Simulation summary

Compound & System & Functional & Remark & Result \\
\hline
gaseous CoCp(CO)(SMe2) & name: carbonyl(cyclopentadienyl)(dimethyl sulfide)cobalt & PBE0-D3(BJ)//ωB97X-D3(BJ) & not checked against measurements; the double hybrid and the other functionals disagree; a ground state's spin is unsure & VIE 6.11 eV; IP_ad 5.82 eV; EA_ad (anion is a loosely bound fragment complex) 0.53 eV \\
gaseous GaMe(OtBu) & name: (tert-butoxo)(methyl)gallium & CCSD(T)//ωB97X-D3(BJ) & not checked against measurements & VIE 7.28 eV; IP_ad 6.29 eV; vertical electron affinity (VEA) 1.06 eV; adiabatic electron affinity EA_ad 1.49 eV; E(neutral) − E(anion) at the anion's equilibrium geometry 1.77 eV \\
gaseous P(SMe)3 & name: tris(methanethiolato)phosphine & PBE0-D3(BJ)//ωB97X-D3(BJ) & not checked against measurements & VIE 8.11 eV; IP_ad 7.58 eV; adiabatic electron affinity EA_ad 0.19 eV; E(neutral) − E(anion) at the anion's equilibrium geometry 1.65 eV \\
gaseous AsMe2(NEt2) & name: (diethylamino)dimethylarsine & B2GP-PLYP-D3(BJ)//ωB97X-D3(BJ) & not checked against measurements & VIE 7.83 eV; IP_ad 7.10 eV \\
gaseous SnCl2(NMe2) & name: dichloro(dimethylamido)tin & CCSD(T)//ωB97X-D3(BJ) & not checked against measurements & VIE 8.91 eV; vertical electron affinity (VEA) 2.59 eV; adiabatic electron affinity EA_ad 3.20 eV; E(neutral) − E(anion) at the anion's equilibrium geometry 3.83 eV \\
gaseous Sc(NHMe)3 & name: tris(methylamido)scandium & CCSD(T)//ωB97X-D3(BJ) & not checked against measurements & VIE 8.22 eV; IP_ad 7.67 eV \\
gaseous CoCp(CO)(NCMe) & name: (acetonitrile)(carbonyl)(cyclopentadienyl)cobalt & B2GP-PLYP-D3(BJ)//ωB97X-D3(BJ) & not checked against measurements; the double hybrid and the other functionals disagree; a ground state's spin is unsure; spin-contaminated & VIE 6.70 eV; IP_ad 6.68 eV \\
gaseous Cu(acac)2 & name: bis(acetylacetonato)copper & r²SCAN-D4//ωB97X-D3(BJ) & not checked against measurements; this method's vertical and adiabatic electronic energies are in an impossible order, so at least one is poor & VIE 7.52 eV \\